Calculated properties

According to rev-vdW-DF2, an adlayer of atomic Si on Si-terminated IrSi(011) (axes b < a < c) (1.57 nm² cell) (remark: not checked against measurements; at best metastable in rev-vdW-DF2) has an E_f per adsorbate at 15.3 nm⁻² (average, referenced to SiH₄(g) and H₂(g)) of -0.36 eV and an E_f per adsorbate at 17.8 nm⁻² (average, referenced to SiH₄(g) and H₂(g)) of -0.18 eV. According to LAK + Boltzmann transport with a constant relaxation time, Ca4Ni4Ge3 in Cmcm (r2SCAN structure, axes a < b < c) (remark: the same calculation in r2SCAN missed its lab check on Hall coefficients for a constant mean free path; so anisotropic that a polycrystal's value can lie far from the mean) has an ordinary Hall coefficient R_0 at 295 K in a weak field parallel to a (negative for electron-like carriers) of -15.2 ×10⁻¹⁰ m³/C, an ordinary Hall effect (OHE) coefficient in a weak b-axis magnetic field at 295 K (negative for electrons) of 1.61 ×10⁻¹⁰ m³/C, a low-field ordinary Hall coefficient R_H at 295 K for B ∥ c of 0.964 ×10⁻¹⁰ m³/C and a direction-averaged ordinary low-field Hall coefficient R_H at 295 K (negative for electrons) of -4.19 ×10⁻¹⁰ m³/C. At the ωB97M-V//r2SCAN+rVV10 level, the reaction Hf(Me2amd)2* + 2 F* → Hf vacancy + HfF2(Me2amd)2(g) (Me2amd = N,N'-dimethylacetamidinate) at a top Hf atom (originally bonded to already come out onto the surface, 6.3 Å from its site, and has 6 F) on m-HfO₂(1̄11) fluorinated to 18.3 F per nm² (after surface restructuring, in a cell of 1.31 nm²) (remark: not checked against measurements; includes a rearrangement of the surface; the surface has many rebuilt forms, and lower ones may exist; the surface is metastable, as it has a lower form) shows a ΔE_des of the etch product of 4.38 eV. At the CCSD(T)//PBE0-D3(BJ) level, the gas-phase reaction InMe2(O2CH) → InHMe2 + CO2 (remark: not checked against measurements) shows a ΔH^‡(298 K), single step of 155.7 kJ/mol.